Simulation summary

Compound, Symmetry, Case, Functional, Remark, "E_seg (hexagonal stacking, 1.1 Å from the fault midplane) [eV]", "Site energy ΔE in a cubic (ABC) stacking environment, 3.2 Å from the central plane of the planar defect [eV]", "Site energy ΔE in a cubic (ABC) stacking environment, 5.4 Å from the central plane of the planar defect [eV]", "Site energy ΔE in a cubic (ABC) stacking environment, 9.8 Å from the central plane of the planar defect [eV]"
ruthenium, "Fm-3m, #225", "Ru-site Ca at the (111) ISF, ΔE = E(site) − E(bulk site)", r2SCAN (VASP), not checked against measurements; the reference site may not be converged, 0.848, 0.181, -0.131, -0.033